Computed values

formula & symmetry & theory & result \\
\hline
Hg$_{2}$LiTh & #225 & r2SCAN & theoretical density 11.06 g/cm³; energy above the convex hull of competing phases -10 meV per atom; crystal binding energy relative to isolated atoms 2.45 eV per atom; DOS at the Fermi level 0.52 per eV per atom \\
Bi$_{4}$SeY$_{5}$ & #166 & r2SCAN+rVV10 & theoretical density 7.63 g/cm³; energy above the convex hull of competing phases 13 meV per atom; crystal binding energy relative to isolated atoms 4.77 eV per atom; DOS at the Fermi level 0.21 per eV per atom \\
pyrochlore calcium pyroantimonate & - & r2SCAN & theoretical density 5.23 g/cm³; energy above the convex hull of competing phases 27 meV per atom; crystal binding energy relative to isolated atoms 4.98 eV per atom \\
La4Pt2Bi & Cmcm & r2SCAN+rVV10 & theoretical density 8.64 g/cm³; energy above the convex hull of competing phases 52 meV per atom; crystal binding energy relative to isolated atoms 5.59 eV per atom; DOS at the Fermi level 0.65 per eV per atom \\